First-principles data

crystal, symmetry, case, functional, remark, mh* (harmonic average over directions) [mₑ]
Li2SbNbO6, R-3, "+2% uniaxial strain along [11-20], other dimensions held", PBE, -, 2.366
SrCaTi2O6, No. 123, -, PBE, doubtful, 1.169
GeSi4C5, No. 160, -, rev-vdW-DF2, -, 0.584
La3YO6, No. 6, "-1.5% (001) biaxial strain, out-of-plane dimension fixed", PBEsol, doubtful, 1.510
BaSrHfPbO6, No. 25, lattice fixed to that of BaSrHfTiO6, vdW-DF2, -, 1.233
Li2TaNbO6, No. 146, -, PBEsol, -, 2.048
Na3Li2F5, No. 166, "ε_[0001] = +1.5%, uniaxial", PBE, doubtful, 2.774
ZrTi3O8, C222, +1.6% biaxial strain in the (010) plane, GFN1-xTB (tight binding), doubtful, 2.902
SnGe2SiO8, No. 44, pressure: 4 GPa, rSCAN, -, 1.321
Al8Te4Se3S, No. 156, lattice fixed to that of Ga8Te4Se3S, PBE+D3(BJ), -, 0.287
HfGeSi4N8, Pm, -2.4% biaxial strain in the (001) plane, GFN1-xTB (tight binding), doubtful, 2.317
Mg2ScNbO6, No. 25, -, PBEsol, doubtful, 2.314